First-principles data

Formula & Space group & Functional & Theoretical onset above band gap [eV] & Onset of direct absorption at 10 per μm [eV] & Direct absorption at 589 nm [per μm] & Efficiency of an ideal solar cell 0.5 μm thick by direct absorption [%] \\
\hline
PtSi$_3$P$_2$ & P1, triclinic & r2SCAN shifted to the HSE06 gap & 0.73 & 2.05 & 13 & 13.8 \\
TlAcI & P$\bar{3}$m1, trigonal & r2SCAN shifted to the HSE06 gap + spin-orbit coupling & 0.27 & 1.33 & 33 & 11.7 \\
Co$_2$Mn$_3$S$_8$ & C2/m, monoclinic & r2SCAN shifted to the HSE06 gap & 0.20 & 1.48 & 41 & 27.4 \\
NiS$_6$F$_2$ & C2/m, monoclinic & r2SCAN+rVV10 shifted to the HSE06 gap & 0.29 & 3.60 & 0.00 & 7.6 \\